{"formula": "WTa", "sg": "Pm3̄m, cubic", "xc": "LDA", "calculated E_gap [eV]": 0.0}
{"formula": "WVTa₄", "sg": "Pmmm, orthorhombic", "case": "1/1 superlattice", "xc": "HSE06", "calculated E_gap [eV]": 0.0}
{"formula": "IrPb2", "sg": "Fm-3m", "xc": "rSCAN", "calculated E_gap [eV]": 0.0}
{"formula": "RuFeV₂", "sg": "Pmma, orthorhombic", "case": "4/4 superlattice", "xc": "PBEsol", "calculated E_gap [eV]": 0.0}
{"formula": "K2CAs2", "sg": "C2/m", "xc": "HSE06", "calculated E_gap [eV]": 2.0}
{"formula": "EuKO₂", "sg": "R3̄m, rhombohedral", "xc": "PBEsol", "calculated E_gap [eV]": 0.0}
{"formula": "Ir₇Ni₂CoFe₂", "sg": "Cmmm, orthorhombic", "case": "1/1 superlattice", "xc": "BEEF-vdW", "calculated E_gap [eV]": 0.0}
{"formula": "RuNb₅Si₂", "sg": "P4̄m2, tetragonal", "xc": "HSE06", "calculated E_gap [eV]": 0.0}
{"formula": "SnPt₅", "sg": "Cmmm, orthorhombic", "xc": "HSE06", "calculated E_gap [eV]": 0.0}
{"formula": "AlNi₂Si₂", "sg": "P3̄m1, trigonal", "xc": "HSEsol", "calculated E_gap [eV]": 0.0}
{"formula": "Zr8NiPtAlGa", "sg": "P4", "case": "2 + 2 superlattice", "xc": "HSE06", "calculated E_gap [eV]": 0.0}
{"formula": "BiRu₃Ti₂Sb", "sg": "R3m, rhombohedral", "case": "2/2 superlattice", "xc": "BLYP", "calculated E_gap [eV]": 0.4}
{"formula": "InAu", "sg": "P6₃/mmc, hexagonal", "xc": "r²SCAN+D3(BJ)-ATM", "calculated E_gap [eV]": 0.0, "experimental value": "InAu (phase not stated): band gap 0 eV (a metal, no gap)"}
{"formula": "ScZrLaSi", "sg": "C2/m, monoclinic", "case": "2/2 superlattice", "xc": "HSE06", "calculated E_gap [eV]": 0.0}
{"formula": "TaFe4Zn", "sg": "F-43m", "xc": "HSE06", "calculated E_gap [eV]": 0.0}
{"formula": "Ta2SiGe3", "sg": "Amm2", "xc": "r2SCAN", "calculated E_gap [eV]": 0.0, "experimental value": "TaGe1.5Si0.5 (alloy): band gap 0 eV (metallic, no gap)"}
{"formula": "GaHg₂CuSe₂S₂", "sg": "Fmm2, orthorhombic", "case": "1/1 superlattice", "xc": "HSE06", "calculated E_gap [eV]": 0.7}
{"formula": "FeAlLa₂O₆", "sg": "Fm3̄m, cubic", "case": "1/1 superlattice", "xc": "r2SCAN", "remark": "doubtful: the result may owe much to the strain of another method's geometry", "calculated E_gap [eV]": 1.4}
{"formula": "CsLaS2", "sg": "R-3m", "xc": "HSE06", "calculated E_gap [eV]": 3.3}
{"formula": "KNaNb2O6", "sg": "Pmma", "case": "2 + 2 superlattice", "xc": "DD-r²SCANH", "remark": "doubtful: differences from other cells or methods may come from unequal k-meshes, smearings or other settings", "calculated E_gap [eV]": 3.2}
{"formula": "ZnAuLa₂Ge₂", "sg": "P6̄m2, hexagonal", "xc": "SOGGA11", "calculated E_gap [eV]": 0.0}
{"formula": "MoWFe2Pt4", "sg": "P4/mmm", "case": "2 + 2 superlattice", "xc": "HISS", "calculated E_gap [eV]": 0.0}
{"formula": "Ir₂Ta₃Zr₃", "sg": "R32, rhombohedral", "xc": "LDA (VWN)", "calculated E_gap [eV]": 0.0}
{"formula": "BSe", "case": "atomically thin sheet, 180°-twisted bilayer with Se in the hollow position", "xc": "HSE06+D3", "calculated E_gap [eV]": 3.3}